## Ir1 Ni5 Zn6 [Cmmm, orthorhombic]
r2SCAN results
iridium electric field gradient (V_zz): 1.37 ×10²¹ V/m²
(V_xx − V_yy)/V_zz at the Ir site: 0.52
magnitude of the Ir quadrupole coupling constant: 27.1 MHz
Ir NQR frequency ν_NQR (highest line): 14.1 MHz

## Mg2 Ni1 Pt1 [I4/mmm, tetragonal]
r2SCAN results
platinum electric field gradient (V_zz): 11.7 ×10²¹ V/m²
(V_xx − V_yy)/V_zz at the Pt site: 0.00

## Au1 Ir2 La3 Mg3 [P-62m, hexagonal]
r2SCAN results
gold electric field gradient (V_zz): 12.4 ×10²¹ V/m²
(V_xx − V_yy)/V_zz at the Au site: 0.00
magnitude of the Au quadrupole coupling constant: 164 MHz
Au NQR frequency ν_NQR (highest line): 82.0 MHz

## Ir1 Pt3 Sc4 [Pmmm, orthorhombic]
r2SCAN results
iridium electric field gradient (V_zz): -6.33 ×10²¹ V/m²
(V_xx − V_yy)/V_zz at the Ir site: 0.45
magnitude of the Ir quadrupole coupling constant: 125 MHz
Ir NQR frequency ν_NQR (highest line): 64.5 MHz

## In4 Pt2 Y5 [Pbam, orthorhombic]
r2SCAN results
platinum electric field gradient (V_zz): 32.3 ×10²¹ V/m²
(V_xx − V_yy)/V_zz at the Pt site: 0.37

## Ir1 Pt1 Zr4 [P4/mcc, tetragonal]
r2SCAN results
iridium electric field gradient (V_zz): -23.3 ×10²¹ V/m²
(V_xx − V_yy)/V_zz at the Ir site: 0.00

## Ir1 Ni2 Te6 [P-31m, trigonal]
r²SCAN+rVV10 results
iridium electric field gradient (V_zz): 8.75 ×10²¹ V/m²
(V_xx − V_yy)/V_zz at the Ir site: 0.00

## Au1 Co1 Zr2 [P4/mmm, tetragonal]
r2SCAN results
gold electric field gradient (V_zz): -12.9 ×10²¹ V/m²
(V_xx − V_yy)/V_zz at the Au site: 0.00
magnitude of the Au quadrupole coupling constant: 171 MHz
Au NQR frequency ν_NQR (highest line): 85.3 MHz

## Au1 Cu2 Si1 [Pnma, orthorhombic]
r2SCAN results
gold electric field gradient (V_zz): -15.3 ×10²¹ V/m²
(V_xx − V_yy)/V_zz at the Au site: 0.60

## Ir1 Nb2 Ni2 [P4/mbm, tetragonal]
r2SCAN results
iridium electric field gradient (V_zz): 22.6 ×10²¹ V/m²
(V_xx − V_yy)/V_zz at the Ir site: 0.00
magnitude of the Ir quadrupole coupling constant: 446 MHz
Ir NQR frequency ν_NQR (highest line): 223 MHz

## Ir1 O8 Sc2 Y1 [Cmmm, orthorhombic]
r2SCAN results
iridium electric field gradient (V_zz): -14.0 ×10²¹ V/m²
(V_xx − V_yy)/V_zz at the Ir site: 0.07
magnitude of the Ir quadrupole coupling constant: 276 MHz
Ir NQR frequency ν_NQR (highest line): 138 MHz

## FrOsF6 [R-3m]
r2SCAN results
osmium electric field gradient (V_zz): -1.89 ×10²¹ V/m²
(V_xx − V_yy)/V_zz at the Os site: 0.00
magnitude of the Os quadrupole coupling constant: 39.3 MHz
Os NQR frequency ν_NQR (highest line): 19.7 MHz

## Eu3 O7 Os1 [Cmcm, orthorhombic]
r2SCAN results
osmium electric field gradient (V_zz): 14.8 ×10²¹ V/m²
(V_xx − V_yy)/V_zz at the Os site: 0.52
magnitude of the Os quadrupole coupling constant: 307 MHz
Os NQR frequency ν_NQR (highest line): 160 MHz

## Ir1 S6 Ta2 [C2/m, monoclinic]
r²SCAN+rVV10 results
iridium electric field gradient (V_zz): 11.6 ×10²¹ V/m²
(V_xx − V_yy)/V_zz at the Ir site: 0.05
magnitude of the Ir quadrupole coupling constant: 229 MHz
Ir NQR frequency ν_NQR (highest line): 115 MHz

## Sr3PtZn3 [C2/m]
r2SCAN results
platinum electric field gradient (V_zz): -10.9 ×10²¹ V/m²
(V_xx − V_yy)/V_zz at the Pt site: 0.67

## Ag1 F5 Ir1 [C2/c, monoclinic]
r2SCAN results
iridium electric field gradient (V_zz): -14.2 ×10²¹ V/m²
(V_xx − V_yy)/V_zz at the Ir site: 0.79
magnitude of the Ir quadrupole coupling constant: 279 MHz
Ir NQR frequency ν_NQR (highest line): 153 MHz